Ba2CaGa2As4 (C2/m), electrons
functional: HSE06 + SOC
highest power factor over relaxation time (with a coefficient of at least 100 microvolt per K, 300 K): 10 ×10¹⁰ W/(m K² s)

Bi4Ni4ZrHf2 (I-42m), electrons in the conduction band
functional: r²SCAN + SOC
remark: The undoped crystal's own electrons and holes change the coefficient by 10 μV/K or more up to 10¹⁸ per cm³ at 600 K and up to 10¹⁹ at 900 K, and the second set's often at heavier doping and lower temperature too. Those values hang on the gap, and on giving electrons and holes the same relaxation time. HSE06 gives these bands a gap of 0.63 eV
highest power factor over relaxation time (300 K): 12 ×10¹⁰ W/(m K² s)
highest power factor over relaxation time (600 K): 42 ×10¹⁰ W/(m K² s)
highest power factor over relaxation time (900 K): 71 ×10¹⁰ W/(m K² s)

ScLiP2O7 (P21), electrons in the conduction band
functional: HSE06 + SOC
highest power factor over relaxation time (300 K): 5.5 ×10¹⁰ W/(m K² s)
highest power factor over relaxation time (600 K): 6.6 ×10¹⁰ W/(m K² s)
highest power factor over relaxation time (900 K): 6.0 ×10¹⁰ W/(m K² s)

Sn2K2S5 (C2/c), electrons in the conduction band
functional: HSE06 + SOC
highest power factor over relaxation time (300 K): 11 ×10¹⁰ W/(m K² s)
highest power factor over relaxation time (600 K): 27 ×10¹⁰ W/(m K² s)
highest power factor over relaxation time (900 K): 40 ×10¹⁰ W/(m K² s)